formula & space group & system & functional & remark & result & experiment \\
\hline
LaPd$_2$Al$_2$ & P4/nmm & - & r2SCAN meta-GGA & - & volume per atom 19.7 Å³ per atom & - \\
zinc-blende Ge$_{0.5}$Si$_{0.5}$ & - & - & HSE06, on the structure from r2SCAN+rVV10, of the electrons alone, at long wavelengths & - & refractive index from the HSE06 hybrid functional 3.501; optical birefringence from the HSE06 hybrid functional 0.000 & - \\
Ag$_5$SbSe$_4$Br$_2$ & Amm2 & - & r2SCAN+rVV10 & - & volume per atom 25.4 Å³ per atom & - \\
RbInTe$_2$ & I4/mcm & - & r2SCAN+rVV10 & - & theoretical density 5.24 g/cm^3; formation energy with respect to competing phases -83 meV atom⁻¹; atomisation energy per atom 3.00 eV/atom & - \\
Na$_5$AuSe$_{12}$ & P2$_1$ & - & r2SCAN meta-GGA & - & ion-clamped dielectric constant 7.10 & - \\
cesium tellurite & P$\bar{3}$ & - & r2SCAN+rVV10 & - & net spin moment 0.00 μB/atom & - \\
Tl$_2$MgSi$_3$Se$_8$ & C2/c & - & r2SCAN+rVV10 & - & pressure derivative of the average refractive index (dn/dP) 87.89 10⁻³ per GPa; highest photoelastic stress coefficient 68.44 per TPa; maximum acousto-optic figure of merit M$_2$ for longitudinal waves 519.95 10⁻¹⁵ s³/kg; maximum Brillouin figure of merit n⁷p²/(ρv) 2628 10⁻⁹ m² s/kg & - \\
Ru$_5$B$_7$ & P$\bar{6}$m2 & - & r2SCAN meta-GGA & - & formation energy with respect to competing phases 16 meV atom⁻¹; atomisation energy per atom 6.58 eV/atom; total density of states (TDOS) at E$_F$ 0.22 per eV per atom & - \\
SrSnBrF$_3$ & P4/nmm & - & r2SCAN+rVV10 & - & theoretical density 4.70 g/cm^3; atomisation energy per atom 4.44 eV/atom & - \\
Zr$_2$N$_2$Te & P6$_3$/mmc & temperature: 300 & Boltzmann equation in PET-MAD, on a structure that the potential relaxed and DFT didn't & - & average lattice thermal conductivity at room temperature from the Boltzmann transport equation with a machine-learned potential 11.59 W/(m·K); lattice thermal conductivity along the most conductive direction at room temperature from the Boltzmann transport equation with a machine-learned potential 13.12 W/(m·K); lattice contribution to the thermal conductivity at room temperature, minimized over direction (Boltzmann equation, ML interatomic potential) 8.51 W/(m·K); max/min LTC anisotropy at room temperature (MLIP-BTE) 1.54; average isotopically pure lattice thermal conductivity at room temperature (BTE, machine-learning potential) 12.35 W/(m·K); average phonon linewidth as a percentage of frequency at room temperature from a BTE calculation with a machine learning potential (MLP) 1.2 % & - \\
lithium nickelate & C2/m & - & a learned potential, quasi-harmonic to first order, on a structure that the potential relaxed and DFT didn't & - & MLIP-predicted CLTE at room temperature, averaged over the three axes 14.2 ppm/°C; mean α$_L$ (ML potential, 300–1000 K) 16.8 ppm/°C; average Grüneisen parameter at room temperature from a machine-learning potential 1.47; thermal pressure coefficient at room temperature from a machine-learning potential 5.48 MPa/K & - \\
CdZn3O4 & Pmn21 & - & r2SCAN+rVV10 & - & volume per atom 12.7 Å³ per atom & - \\
AgPb$_2$SbTe$_4$ & Cmmm & - & HSE06 hybrid DFT & - & calculated bandgap energy 0.00 eV & - \\
ordered Cd$_{0.25}$Zn$_{0.75}$S & P$\bar{4}$3m & - & phonons at Γ and the response to a field (r2SCAN) & - & DC dielectric constant specified in the AMSET settings 8.8; effective polar optical phonon energy 40 meV & - \\
tetragonal BaAgCuGeSe4 & I-4 & - & r2SCAN meta-GGA & - & E$_{form}$ -0.83 eV/atom & - \\
lead diiodide & P4/nmm & - & HSE06 hybrid DFT & - & calculated minimum direct energy gap 2.44 eV & PbI2 (P-3m1): band gap 2.3 eV \\
B2 thorium monoselenide & - & - & r2SCAN meta-GGA & - & phonon-limited resistivity at room temperature along the most conductive direction (r2SCAN) 5.75 uOhm cm & - \\
MgHg$_2$ZnS$_4$ & I$\bar{4}$2m & - & r2SCAN meta-GGA & - & net spin moment 0.00 μB/atom & - \\
NaBaBiCl6 & P312 & - & r2SCAN+rVV10 & - & theoretical density 3.45 g/cm^3; atomisation energy per atom 3.53 eV/atom & - \\
LuNi$_2$B & P6$_2$22 & - & r2SCAN, from the Fermi surface & - & ⟨ω$_p$⟩ 1.83 eV & - \\
LiLaF$_4$ & I4$_1$/a & - & r2SCAN meta-GGA & - & volume per atom 13.7 Å³ per atom & - \\
LiBa$_2$Fe$_2$N$_3$ & C2/c & gap: own, wavelength: 589, thickness: 500 & r2SCAN with independent particles and r2SCAN's gap & - & polarization anisotropy of the absorption onset 0.09 eV; α(589 nm) 23.91 per μm; theoretical maximum solar cell efficiency for a film 500 nm thick 21.4 %; high-frequency dielectric constant ε$_∞$ in the independent-particle approximation 10.21 & - \\
Nb$_6$PdAu & Pm$\bar{3}$ & wavelength: 633, thickness: 10 & r2SCAN, from the optical spectrum & - & Drude plasma frequency 3.48 eV & - \\
CsErCdTe$_3$ & Cmcm & - & HSE06 hybrid DFT & 4f levels left out & calculated bandgap energy 2.27 eV & - \\